Computed values

a single F-for-O substitution in amorphous-phase Ga2O3 (EF = E_CBM, μ referenced to ½F2 and ½O2) was studied in HSE06 (remark: a learned potential made the glass; not checked against measurements), where its standard deviation of the formation energy over sites, charge state +1 equals 0.33 eV.

H interstitial in 1:1:1 (In:Ga:Mg) amorphous In-Ga-Mg oxide (electron chemical potential at the CBM, ½H2 as the reservoir) was studied in HISS (remark: a learned potential made the glass; not checked against measurements), where its standard deviation of the formation energy over sites, charge state +1 equals 0.30 eV and its width (standard deviation) of the distribution of formation energies over sites for charge -1 (hydride centers only at -1) equals 0.30 eV.